DFT results

- Zr4RhIn [P4/mmm]: r²SCAN density of states within about 0.2 eV of the Fermi energy 0.665 states/eV per atom